Calculated properties

Task: estimate the GFN1-xTB (tight binding) result for NbWS2Se2 in Pm (+1.5% uniaxial strain along [010], other dimensions held).
Answer: density of states within about 0.4 eV of the Fermi level 0.517 states/eV per atom

Task: estimate the LDA result for Sn5GeSi4 in Imm2 (-2% (001) biaxial strain).
Answer: longest distance from Sn to its first shell of neighbours 2.767 Å and strain normal to the (001) plane 1.767 %

Q: What does PBEsol give for LaYGa2S6 in P4/mmm?
A: The calculated band gap is 0.00 eV.

Q: What does LAK give for L11 CuPt?
A: The density of states within about 0.2 eV of the Fermi level is 0.394 states/eV per atom and the mean Fermi velocity is 7.956 10⁵ m/s.